Computed values

Formula & Case & Functional & Remark & Result \\
\hline
surface reaction between AlH3Cl* and RuCl3* giving RuHCl3* and AlH2Cl* on ruthenium (0001) & - & RPBE//rev-vdW-DF2 & only an estimate, as no saddle converged & E$_{TS}$ − E$_{IS}$, with the reactants adsorbed separately as the initial state 0.77 eV \\
Si at the Σ9 symmetric tilt GB in fcc Cu with boundary plane (221) and tilt axis [1$\bar{1}$0] & 1.3 solute atoms per nm² & RPBE & the same calculation in r2SCAN missed its lab check & min. E$_{seg}$, E(most stable segregation site) − E(most stable site in bulk Cu) -0.20 eV \\